DFT results

Q: What does r²SCAN+U give for Ag2PuF6 [Immm]?
A: The energy above hull (E_hull) is 16 meV atom⁻¹ and the mass density is 7.05 g/cm3.

Q: What does r²SCAN+rVV10 give for C9H13ClN2O6 [No. 4]?
A: The per-atom electron population of the occupied N(2p) states is 2.9, the band center ε_2p − E_VBM of occupied N states is -7.13 eV, the per-atom electron population of the occupied Cl(3p) states is 5.7 and the band center ε_3p − E_VBM of occupied Cl states is -0.51 eV.

Task: estimate the r2SCAN result for CaIrAl [Pbcm].
Answer: per-atom electron population of the occupied Ir(5d) states 8.5, normalized first moment of the occupied Ir 5d projected density of states about EF -2.48 eV, per-atom electron population of the occupied Al(3p) states 2.3 and normalized first moment of the occupied Al 3p projected density of states about EF -3.43 eV

Task: estimate the r2SCAN result for Ho2SrO4 [No. 62].
Answer: average Sr Bader charge 1.57 e, average Ho Bader charge 2.14 e and average O Bader charge -1.46 e

Q: What does r2SCAN give for Pd3AgSe6 [No. 11]?
A: The maximum ρλ over the transport axes is 499 ×10⁻¹⁶ Ω m².

Task: estimate the r2SCAN result for CoNi2 [I4/mmm].
Answer: Js 1.20 T and spin polarisation P(EF) -64 %

Task: estimate the r2SCAN result for Tl3La5 [No. 140].
Answer: density of states at the Fermi level with spin-orbit coupling 0.94 per eV per atom

Q: What does r²SCAN+rVV10 give for La3CTe [No. 62]?
A: The formation energy from the elements is -0.88 eV/atom.

Q: What does r2SCAN give for Sr2ZnCoO2Se2 [P3m1]?
A: The nearest-neighbour Co–O distance is 1.85 Å, the nearest-neighbour Zn–O distance is 1.88 Å, the nearest-neighbour Sr–O distance is 2.42 Å, the nearest-neighbour Co–Se distance is 2.46 Å and the nearest-neighbour Zn–Se distance is 2.51 Å.

Q: What does r²SCAN+rVV10 give for PaCsOS2 [No. 11]?
A: The energy above hull (E_hull) is 39 meV atom⁻¹, the crystal binding energy relative to isolated atoms is 5.65 eV/atom, the mass density is 5.01 g/cm3 and the ΔEf with SOC is -2.331 eV/atom.

Task: estimate the r2SCAN result for ordered VW2.5Mo0.5 [No. 55].
Answer: D(EF) 0.38 per eV per atom

Q: What does r²SCAN+rVV10 give for Ba2CaBi2 [Ibam]?
A: The Ba-site Vzz is -7.17 ×10²¹ V/m², the EFG asymmetry parameter η at the Ba site is 0.79, the absolute value of the nuclear quadrupole coupling constant of barium is 40.9 MHz, the highest NQR transition frequency for Ba is 22.5 MHz, the Ca-site Vzz is 1.46 ×10²¹ V/m² and the EFG asymmetry parameter η at the Ca site is 0.14.